First-principles data

Compound; Symmetry; System; Functional; d_NN(Pt–N) at q = +4 [Å]; d_NN(Pt–N) at q = +2 [Å]; d_NN(Pt–B) at q = +1 [Å]; d_NN(Pt–B) at q = 0 [Å]; d_NN(Pt–B) at q = -2 [Å]
Al7BN8; Cm; platinum interstitial, alloy with an ordered atomic arrangement; r²SCAN; 2.10; 1.82; 1.91; 1.89; 1.92